Simulation summary

r²SCAN predicts that Li on Ga's site next to O on N's site in wurtzite GaN (space group P63mc) (net spin 2 μB at charge +1 and 1 μB at charge 0) (remark: one charge would lose its carrier to a band) has a configuration coordinate displacement ΔQ for the +1/0 transition of 1.05 amu^½ Å and a max. atomic displacement, +1/0 of 0.12 Å. HSE predicts that interstitial H near the a-ZrO2/a-Al2O3 interface (4.7 Å inside a-Al2O3 from interface 2, coordinated by 1 O (q = +1) or 2 Al (q = -1)) (remark: one site in one model; its depth differs with its charge; this method missed its lab check; includes rebonding) has a configuration coordinate displacement ΔQ for the +1/-1 transition of 8.4 amu^½ Å. r²SCAN gives the complex formed by the Al vacancy and C replacing N in wurtzite aluminum nitride (N↑ − N↓ equivalent to 0 μB at q = -2 and 1 μB at q = -3, higher-lying local minimum at q = -2) (remark: the pair isn't bound at some charges) a configuration coordinate displacement ΔQ for the -2/-3 transition of 1.21 amu^½ Å and a max. atomic displacement, -2/-3 of 0.14 Å. HSE gives W on In's site next to interstitial O in InGaZnO4 (space group P2/m) (with its cations ordered, on the In site with 6 O neighbours at a mean 2.19 Å, net spin 0 μB at charge +1 and 1 μB at charge 0, in a metastable form at charge +1) a configuration coordinate displacement ΔQ for the +1/0 transition of 2.44 amu^½ Å and a max. atomic displacement, +1/0 of 0.13 Å. HSE predicts that Na replacing Ga in β-gallium(III) oxide (space group C2/m, monoclinic) (at the Ga site with 6 O neighbors (average distance 2.00 Å), spin moment 2 μB in the +2 charge state and 1 μB in the +1 charge state) has a configuration coordinate displacement ΔQ for the +2/+1 transition of 2.43 amu^½ Å and a max. atomic displacement, +2/+1 of 0.24 Å. DD-r2SCAN predicts that N on O's site next to interstitial F in α-quartz SiO2 (space group P3221) (net spin 0 μB at charge 0 and 1 μB at charge -1) has a configuration coordinate displacement ΔQ for the 0/-1 transition of 13.69 amu^½ Å and a max. atomic displacement, 0/-1 of 2.78 Å. HSE gives Au on Si's site next to Se on Si's site in diamond cubic Si (space group Fd-3m) (net spin 2 μB at charge +1 and 1 μB at charge 0) (remark: the spin is unsure) a configuration coordinate displacement ΔQ for the +1/0 transition of 2.58 amu^½ Å and a max. atomic displacement, +1/0 of 0.14 Å. DD-r2SCAN predicts that the complex formed by the O vacancy and La replacing Al in sapphire (aluminum oxide) (N↑ − N↓ equivalent to 0 μB at q = +2 and 1 μB at q = +1, higher-lying local minimum at q = +2) has a configuration coordinate displacement ΔQ for the +2/+1 transition of 2.28 amu^½ Å and a max. atomic displacement, +2/+1 of 0.19 Å. DD-r2SCAN gives W replacing Si in 3C-silicon carbide (space group F-43m, cubic) (total magnetic moment 1 μB for q = +1 and 2 μB for q = 0) a configuration coordinate displacement ΔQ for the +1/0 transition of 0.58 amu^½ Å and a max. atomic displacement, +1/0 of 0.05 Å. HSE gives interstitial Si near the interface of HfO2/SiO2 on Si(001) (2.2 Å into the amorphous SiO2 from interface 2, the first interface of SiO2 with HfO2, bonded to 4 O at charge +2, bonded to 2 O at charge 0) (remark: one site in one model; a metastable level; includes a wider rearrangement of the stack; the defect moves or rebonds away from this site; its depth differs with its charge; this method missed its lab check; includes rebonding) a configuration coordinate displacement ΔQ for the +1/0 transition of 29.1 amu^½ Å. DD-r2SCAN predicts that B on Ge's site in α-quartz GeO2 (space group P3121) (net spin 2 μB at charge +1 and 1 μB at charge 0, in a metastable form at charge +1) (remark: the same atoms are lower as another defect) has a configuration coordinate displacement ΔQ for the +1/0 transition of 2.96 amu^½ Å and a max. atomic displacement, +1/0 of 0.23 Å. DD-r2SCAN gives an interstitial N atom in c-indium(III) oxide (total magnetic moment 0 μB for q = +3 and 1 μB for q = +2) a configuration coordinate displacement ΔQ for the +3/+2 transition of 4.35 amu^½ Å and a max. atomic displacement, +3/+2 of 0.58 Å. DD-r2SCAN gives Ge replacing Y in C-type yttria (6-fold O-coordinated Y site, mean distance 2.28 Å, total magnetic moment 0 μB for q = -1 and 1 μB for q = -2, metastable configuration for q = -1) a configuration coordinate displacement ΔQ for the -1/-2 transition of 6.10 amu^½ Å and a max. atomic displacement, -1/-2 of 0.65 Å. DD-r2SCAN predicts that the complex formed by Si replacing Hf and C replacing O in monoclinic hafnia (space group P2_1/c, monoclinic) (at the O site with 4 Hf neighbors (average distance 2.20 Å), spin moment 0 μB in the 0 charge state and 1 μB in the -1 charge state) (remark: it has rearranged away from the named sites; one charge is never the lowest (negative U)) has a configuration coordinate displacement ΔQ for the 0/-1 transition of 4.46 amu^½ Å and a max. atomic displacement, 0/-1 of 0.67 Å. HSE06+D3(BJ) gives an O vacancy in the near-interface region of amorphous Al2O3 on a single MoS2 layer (d = 5.2 Å from interface 1 into a-Al2O3, local coordination 3 × Al) (remark: one site in one model; one charge is only metastable; not converged with the cell's size; a lower structure may be missing; this method missed its lab check; includes rebonding) a configuration coordinate displacement ΔQ for the +2/0 transition of 6.7 amu^½ Å. HSE06+D3(BJ) gives an S vacancy near the h-BN/monolayer MoS2 interface (in monolayer MoS2, 1.5 Å from interface 2, coordinated by 3 Mo) (remark: one site in one model; includes a wider rearrangement of the stack; not converged with the cell's size; a broken-symmetry spin state; this method missed its lab check) a configuration coordinate displacement ΔQ for the 0/-1 transition of 18.6 amu^½ Å. r²SCAN gives Tc replacing Zn in zincite (zinc oxide) (N↑ − N↓ equivalent to 3 μB at q = +2 and 4 μB at q = +1, higher-lying local minimum at q = +2) a configuration coordinate displacement ΔQ for the +2/+1 transition of 3.09 amu^½ Å and a max. atomic displacement, +2/+1 of 0.23 Å. r²SCAN gives the complex formed by antisite Si on the N sublattice and B replacing Si in β-silicon nitride (space group P6_3/m, hexagonal) (3-fold Si-coordinated N site, mean distance 1.74 Å, total magnetic moment 1 μB for q = -1 and 0 μB for q = -2, metastable configuration for q = -1) (remark: one charge is never the lowest (negative U); the same atoms are lower as another defect) a configuration coordinate displacement ΔQ for the -1/-2 transition of 2.64 amu^½ Å and a max. atomic displacement, -1/-2 of 0.42 Å. r²SCAN gives Co replacing Sn in rutile tin dioxide (space group P4_2/mnm, tetragonal) (N↑ − N↓ equivalent to 3 μB at q = 0 and 4 μB at q = -1, higher-lying local minimum at q = 0) (remark: a lower electronic state was found) a configuration coordinate displacement ΔQ for the 0/-1 transition of 1.62 amu^½ Å and a max. atomic displacement, 0/-1 of 0.12 Å. HSE06+D3(BJ) gives an O vacancy in the near-interface region of amorphous HfO2 on a single WSe2 layer (d = 4.6 Å from interface 1 into a-HfO2, local coordination 4 × Hf) (remark: one site in one model; a lower structure may be missing; this method missed its lab check; includes rebonding) a configuration coordinate displacement ΔQ for the +2/0 transition of 17.6 amu^½ Å. DD-r2SCAN predicts that N replacing O in hexagonal lanthana (space group P-3m1, trigonal) (N↑ − N↓ equivalent to 0 μB at q = +1 and 1 μB at q = 0, higher-lying local minimum at q = +1) (remark: one charge is never the lowest (negative U)) has a configuration coordinate displacement ΔQ for the +1/0 transition of 9.11 amu^½ Å and a max. atomic displacement, +1/0 of 1.57 Å. DD-r2SCAN gives the complex formed by C at a substitutional site and Bi at a substitutional site in germanium-I (total magnetic moment 0 μB for q = +1 and 1 μB for q = 0) a configuration coordinate displacement ΔQ for the +1/0 transition of 3.04 amu^½ Å and a max. atomic displacement, +1/0 of 0.31 Å. HSE predicts that a near-interface H_i at the Al0.25Ga0.75N(0001)/Al2O3 interface (amorphous Al2O3 side of interface 1, 5.1 Å in, Al0.25Ga0.75N Ga face (0001), bonds to 1 O when q = +1, to 2 Al when q = -1) (remark: one site in one model; its depth differs with its charge; this method missed its lab check; includes rebonding) has a configuration coordinate displacement ΔQ for the +1/-1 transition of 8.7 amu^½ Å. DD-r2SCAN predicts that vanadium replacing Al in rhombohedral LAO (total magnetic moment 1 μB for q = +1 and 2 μB for q = 0) has a configuration coordinate displacement ΔQ for the +1/0 transition of 1.86 amu^½ Å and a max. atomic displacement, +1/0 of 0.12 Å. DD-r2SCAN gives Os replacing Ti in tetragonal STO (space group I4/mcm, tetragonal) (total magnetic moment 0 μB for q = +4 and 1 μB for q = +3) (remark: depends on the cell's size; may include a distortion of the host itself) a configuration coordinate displacement ΔQ for the +4/+3 transition of 1.72 amu^½ Å and a max. atomic displacement, +4/+3 of 0.07 Å. HSE gives an O vacancy near the interface of ZrO2/SiO2 on Si(001) (in amorphous ZrO2, 4.7 Å away from interface 3, which is the second interface between SiO2 and ZrO2, with 3 bonds to Zr) (remark: one site in one model; one charge is only metastable; the defect moves or rebonds away from this site; a lower structure may be missing; this method missed its lab check; includes rebonding) a configuration coordinate displacement ΔQ for the +2/+1 transition of 12.9 amu^½ Å. HSE predicts that N on O's site near the interface of amorphous HfO2 on amorphous SiO2 (0.7 Å into the amorphous HfO2 from interface 1, at a site bonded to 1 Hf + 1 Si) (remark: one site in one model; this method missed its lab check; includes rebonding) has a configuration coordinate displacement ΔQ for the +1/-1 transition of 15.0 amu^½ Å. DD-r2SCAN predicts that Ge replacing Hf in HfZrO4 (HZO) (space group Pc, monoclinic) (total magnetic moment 1 μB for q = -1 and 0 μB for q = -2) (remark: one charge is never the lowest (negative U)) has a configuration coordinate displacement ΔQ for the -1/-2 transition of 2.21 amu^½ Å and a max. atomic displacement, -1/-2 of 0.16 Å. r²SCAN gives Fe on Zr's site in monoclinic ZrO2 (space group P21/c) (net spin 5 μB at charge +1 and 4 μB at charge 0) (remark: the spin is unsure) a configuration coordinate displacement ΔQ for the +1/0 transition of 2.32 amu^½ Å and a max. atomic displacement, +1/0 of 0.18 Å. HSE predicts that O on C's site in C (space group Fd-3m) (net spin 1 μB at charge +1 and 0 μB at charge 0) (remark: the spin is unsure; may be a broken-symmetry spin state) has a configuration coordinate displacement ΔQ for the +1/0 transition of 1.57 amu^½ Å and a max. atomic displacement, +1/0 of 0.29 Å. DD-r2SCAN predicts that P on Ge's site next to a vacancy of Ge in zinc-blende SiGe (space group F-43m) (an ordered alloy, net spin 1 μB at charge 0 and 0 μB at charge -1) (remark: the same atoms are lower as another defect; it has rearranged away from the named sites) has a configuration coordinate displacement ΔQ for the 0/-1 transition of 6.46 amu^½ Å and a max. atomic displacement, 0/-1 of 0.66 Å. HSE predicts that Ga_Hf defect near the interface between amorphous HfO2 and the amorphous InGaZnO4 beneath it (d = 1.7 Å from interface 2 into a-HfO2, local coordination 6 × O) (remark: one site in one model; a metastable level; involves a charge at which the stack's own anions bond to each other; this method missed its lab check; includes rebonding) has a configuration coordinate displacement ΔQ for the +1/0 transition of 11.5 amu^½ Å.